Zr2TaTe2 (space group I4/mmm) by DFT-PBE → density 8.12 g/cm³, energy above competing phases 111 meV/atom, cohesive energy 5.69 eV/atom, states at Fermi level 0.47 per eV per atom
Ag2BiCu2Pd2O8 (space group Fmmm) by DFT-r2SCAN → density 6.58 g/cm³, cohesive energy 3.72 eV/atom, states at Fermi level 0.408 per eV per atom